## Co4AgAuZn2 (space group P2/m), 1 + 1 superlattice
SCAN results
DOS within ~0.4 eV of EF: 0.555 states/eV per atom
degree of spin polarisation around EF: -50.41 %
largest on-site spin moment: 1.880 Bohr magnetons

## Hf₄H₇O (space group P4̄3m, #215)
AM05 results
DOS within ~0.4 eV of EF: 0.287 states/eV per atom